DFT results

Compound	Space group	Functional	Wavelength (dip in reflectance) [nm]	Reflectance (dip in reflectance) [%]
Sc$_{3}$Pt$_{4}$Al	P4/mmm	r²SCAN	400	23
Mg$_{3}$CuSi$_{2}$	Pnma	r²SCAN	440	49
Sr$_{3}$Fe$_{2}$TiO$_{9}$	P4/mmm	r2SCAN+U	650	17
NiPdIn$_{4}$	I4/mcm	r²SCAN	570	55
WPd$_{2}$Pt	P4mm	r²SCAN	600	60
HfNbZn$_{2}$	P4/mmm	r²SCAN	590	44
Li$_{3}$Cu$_{4}$F$_{12}$	Im-3	r²SCAN	680	0.0
SrMg$_{3}$Ir$_{2}$	P6/mmm	r²SCAN	740	47
ordered AuIn$_{1.5}$Ga$_{0.5}$	P-4m2	r²SCAN	720	60
CaMg$_{2}$In$_{4}$	I4/mmm	r²SCAN	670	68
Ag$_{5}$F	Cmmm	r²SCAN	410	29
Sr2AgIn	Fm-3m	r²SCAN	650	36
Ag$_{5}$PdTe$_{6}$	C2/m	r2SCAN+rVV10	420	17
V$_{2}$Co$_{2}$Pd	P4/mbm	r²SCAN	660	59
Sc$_{3}$RhGa$_{3}$Si$_{2}$	P-62m	r²SCAN	520	45
Ba$_{6}$Au$_{2}$Zn	Fmmm	r2SCAN+rVV10	460	37
ScSeS	P2$_{1}$	r²SCAN	650	23
Ru$_{5}$ZnSi$_{4}$	P4/mmm	r²SCAN	570	36
CrRuO4	I41md	r2SCAN+U	470	22
ScCoPtIn	F-43m	r²SCAN	570	45
WAl$_{14}$	P4$_{2}$/mnm	r²SCAN	620	75
La$_{5}$ScAg$_{4}$	P4/mmm	r²SCAN	610	52
Ca$_{3}$Ni$_{2}$Ge$_{4}$	C2/m	r²SCAN	470	39
Ti4FeCo	P4/mmm	r²SCAN	430	51
MgZrIrPt	F-43m	r²SCAN	490	37
ordered HfPtCuIn$_{0.5}$Al$_{0.5}$	P-4m2	r²SCAN	440	39
SrTaIr2Al	I-4m2	r²SCAN	510	41
Y$_{2}$TiIr$_{3}$	P6$_{3}$/mmc	r²SCAN	400	50
Cu3AsS	P21/m	r²SCAN	480	11
LaNiAl	Pnma	r²SCAN	560	52
VCrCoIr	Pmmm	r²SCAN	440	61
Sr$_{2}$Pt$_{2}$ZnAl	Ibam	r²SCAN	420	41